## GeSiCSn in R3m, As substituting for Sn, 1 in 7
GGA-PBEsol results
substitution energy: 1.6 eV

## Ca2Be4As3P in P1, Si substitutional on As (site 2 of 3), 1 in 15
PBE+D3 results
remark: doubtful: it includes the strain energy of another functional's geometry
substitution energy: 1.8 eV

## TiO2 in I4/m, Nb substitutional on Ti, 1 in 12
AM05 results
remark: doubtful: it includes the strain energy of another functional's geometry
substitution energy: 0.9 eV

## Ga2NP in P-4m2, S substituting for N, 1 in 8
MACE-MPA-0 (machine-learned potential) results
substitution energy: -1.3 eV

## Ac2O2BrCl in P4mm, S substitutional on Cl, 1 in 4
MACE-MPA-0 (machine-learned potential) results
substitution energy: 2.0 eV

## AlGa3N4 in P3m1, S substituting for N (site 4 of 4), 1 in 16
GGA-PBEsol results
substitution energy: 2.6 eV

## ordered Ga0.6Al0.4N in I-4m2, Pb substitutional on Ga (site 2 of 2), 1 in 15
PW91 results
remark: doubtful: it includes the strain energy of another functional's geometry
substitution energy: 4.0 eV

## Hf2S in P63/mmc, Cl substitutional on S, 1 in 8
optB88-vdW results
remark: doubtful: it includes the strain energy of another functional's geometry
substitution energy: 1.7 eV

## calcite-type SrCO3, Cd substitutional on Sr, 1 in 8
r2SCAN+rVV10 results
remark: doubtful: it includes the strain energy of another functional's geometry
substitution energy: 4.7 eV

## Sc6NiTe2 in P31m, Br substitutional on Te, 1 in 6
GGA-PBEsol results
substitution energy: 0.8 eV

## PtNi3Al4 in C2/m, Pb substitutional on Pt, 1 in 4
GGA-PBE results
remark: doubtful: it includes the strain energy of another functional's geometry
substitution energy: 4.8 eV

## ScB3O6 in C2, Mg substituting for Sc, 1 in 4
optB86b-vdW results
remark: doubtful: it includes the strain energy of another functional's geometry
substitution energy: 4.3 eV

## MgScAlO4 in R3m, Ge substitutional on Al, under +0.5% of biaxial strain in the (0001) plane (on the ordered crystal's own axes), 1 in 4
GGA-PBEsol results
remark: doubtful: it includes the strain energy of another functional's geometry
substitution energy: 5.4 eV

## TiPBr in P3m1, Ge substitutional on P, 1 in 9
SevenNet-l3i5 (machine-learned potential) results
remark: doubtful: it includes the strain energy of another functional's geometry
substitution energy: 1.0 eV

## wurtzite MgTe, Sb substitutional on Te, 1 in 18
GGA-PBE results
remark: doubtful: it includes the strain energy of another functional's geometry
substitution energy: 2.4 eV

## InAl2P2As in P3m1, Si substitutional on As, 1 in 9
MACE-MPA-0 (machine-learned potential) results
substitution energy: 1.4 eV

## ordered Si0.5Ge0.375Sn0.125 in P3m1, P substitutional on Sn, 1 in 4
MACE-MPA-0 (machine-learned potential) results
substitution energy: -0.4 eV

## B20 RhGe in P213, Sn substituting for Ge, 1 in 16
rev-vdW-DF2 results
remark: doubtful: it includes the strain energy of another functional's geometry
substitution energy: 0.2 eV

## CuGaS2 in R-3m, Hg substitutional on Ga, 1 in 7
r²SCAN results
substitution energy: 1.7 eV

## NaO4I in C2/c, F substitutional on O, 1 in 16
PBEsol+D3(BJ) results
remark: doubtful: it includes the strain energy of another functional's geometry
substitution energy: -1.6 eV

## AgAl3 in Cmmm, Ga substitutional on Al (next to 4 Ag and 8 Al), 1 in 24
MACE-MPA-0 (machine-learned potential) results
substitution energy: 0.0 eV

## ordered Ge0.875Sn0.125 in P3m1, P substitutional on Sn, 1 in 4
GGA-PBEsol results
substitution energy: 0.1 eV

## Mo2S3Te in P3m1, Re substituting for Mo (next to 6 S), 1 in 8
PW91 results
remark: doubtful: it includes the strain energy of another functional's geometry
substitution energy: 1.8 eV

## L10 PtMn, vanadium substitutional on Mn, 1 in 16
PET-OMat-S (machine-learned potential) results
substitution energy: -0.3 eV

## HfZrGe2O8 in I-4, Ga substitutional on Ge (site 2 of 2), 1 in 4
GGA-PBE results
remark: doubtful: it includes the strain energy of another functional's geometry
substitution energy: 1.1 eV

## InAlPSb in R3m, Ge substitutional on P, 1 in 7
WC results
remark: doubtful: it includes the strain energy of another functional's geometry
substitution energy: 1.2 eV

## IrWO5 in Amm2, Nb substitutional on W, 1 in 4
PET-OMAD-S (machine-learned potential) results
substitution energy: -1.8 eV

## Bi3Te2S in P-3m1, P substitutional on S, 1 in 6
PBE+D3(BJ) results
substitution energy: 1.3 eV

## KPd2O3 in R-3m, Ba substituting for K, 1 in 8
MACE-MPA-0 (machine-learned potential) results
substitution energy: -1.8 eV

## Hg2SeTe in R3m, Cu substituting for Hg (next to 3 Se and 1 Te), 1 in 14
GGA-PBEsol results
substitution energy: 0.4 eV

## beta-NaS in P63/mmc, P substituting for S, 1 in 16
MACE-MPA-0 (machine-learned potential) results
substitution energy: 1.3 eV

## ordered ZnS0.75Se0.25 in P3m1, Cl substitutional on S (site 1 of 3), 1 in 12
WC results
substitution energy: 1.9 eV